RuNi3Si8 (No. 221) was studied in r2SCAN, where its energy of mixing from NiSi2 and RuSi2 in the Fm-3m structure equals -59.35 meV/atom. Within r2SCAN, NiRuSi4 (P4/mmm) (remark: doubtful: it includes the strain energy of another functional's geometry) is found to have an energy of mixing from NiSi2 and RuSi2 in the Fm-3m structure of -62.91 meV/atom. Within PBEsol, Ru3NiSi8 (No. 221) (remark: doubtful: it includes the strain energy of another functional's geometry) is found to have an energy of mixing from NiSi2 and RuSi2 in the Fm-3m structure of -38.62 meV/atom.